First-principles data

According to DFT (r2SCAN), zirconium disilicide (ZrSi₂) (space group P6₄22, no. 181) has a density of 4.91 g/cm³, an energy above competing phases of 169 meV/atom, a cohesive energy of 5.50 eV/atom and a states at Fermi level of 0.39 per eV per atom. In experiments on ZrSi2 (phase not stated), the density is 4.88 g/cm³ (orthorhombic).